hexagonal Zr$_{3}$Ni$_{2}$CuGa$_{3}$ (P$\bar{6}$2m) by r2SCAN => magnetization M 0.00 μB per atom